DFT results

According to optB86b-vdW, a bilayer of boron phosphide on WSSe (Se-W-S from the bottom) midway between AbA Bc and AbA Ca stacking (stacking order: bottom → top, anions: uppercase, in-plane lattices: strained to match) (remark: not checked against measurements) has a ΔV (top vacuum − bottom vacuum) of -572.6 mV. At the HSE06-D3(BJ) on r2SCAN+rVV10 geometries level, bilayer MoSSe with the S–S interface (Se–Mo–S/S–Mo–Se) and AbA BcB stacking (P = 4 GPa along the layer normal, ABC notation starting at the bottom, uppercase for anion sites) (remark: not checked against measurements) shows a ΔV (top vacuum − bottom vacuum) of -113.9 mV. According to HSE06-D3(BJ) on r2SCAN+rVV10 geometries, a HfSSe (S-Hf-Se from the bottom) on ZrS₂ bilayer in AbC AbC stacking (stacking order: bottom → top, anions: uppercase, in-plane lattices: strained to match) (remark: not checked against measurements) has a ΔV (top vacuum − bottom vacuum) of -21.7 mV. According to HSE06-D3(BJ) on r2SCAN+rVV10 geometries, a bilayer of GaSe-type Ga2SSe (Se-Ga-Ga-S from the bottom) on HfS2 in AbC BccB stacking (stacking order: bottom → top, anions: uppercase, in-plane lattices: strained to match) (remark: not checked against measurements) has a ΔV (top vacuum − bottom vacuum) of -211.1 mV. According to rev-vdW-DF2, a bilayer of GaSe-type Ga2SSe (Se-Ga-Ga-S from the bottom) on GaS in AbbA AccA stacking (stacking order: bottom → top, anions: uppercase, in-plane lattices: strained to match) (remark: not checked against measurements) has a ΔV (top vacuum − bottom vacuum) of -268.8 mV. According to HSE06-D3(BJ) on r2SCAN+rVV10 geometries, a parallel bilayer of GaS in AbbA BccB stacking (at -2% biaxial strain, sites lettered from the bottom, anions in capitals) (remark: not checked against measurements) has a ΔV (top vacuum − bottom vacuum) of -9.5 mV. At the rev-vdW-DF2 level, an antiparallel ZnBr₂/ZrSe₂ heterobilayer (CdI₂-type ZnBr₂ on top) in AbC BaC stacking (stacking order: bottom → top, anions: uppercase, in-plane lattices: strained to match) (remark: not checked against measurements) shows a ΔV (top vacuum − bottom vacuum) of 59.7 mV, an interlayer shear mode (SM) frequency for rigid layers of 12.0 cm⁻¹ and a LB mode frequency (rigid-layer approximation) of 29.5 cm⁻¹. At the rev-vdW-DF2 level, a bilayer of PtSSe (Se-Pt-S from the bottom) on GaS in AbbA AbC stacking (stacking order: bottom → top, anions: uppercase, in-plane lattices: strained to match) (remark: not checked against measurements) shows a ΔV (top vacuum − bottom vacuum) of -777.0 mV.